Computed values

[r²SCAN+rVV10] C6H18Cl2N2O2 in P-1: conduction-band effective mass at 18° to the b direction = 1.0 m_0, electron effective mass at 7° from the a axis = 1.3 m_0, electron mass 11° off the ab-plane normal = 7.9 m_0
[r²SCAN+rVV10] rhombohedral NaYTe2 in R-3m: electron effective mass in the ab plane = 0.42 m_0, electron effective mass along [001] = 0.64 m_0
[r²SCAN+rVV10] orthorhombic Rb2AuSb in Cmcm: electron effective mass along [001] = 0.26 m_0, electron m* (∥ a) = 0.56 m_0, electron m* (∥ b) = 0.66 m_0
[r2SCAN] Ag3In2(AsO4)3 in C2/c: electron mass 14° off the ab-plane normal = 0.30 m_0, electron m* (∥ b) = 0.32 m_0, electron effective mass at 14° from the a axis = 0.33 m_0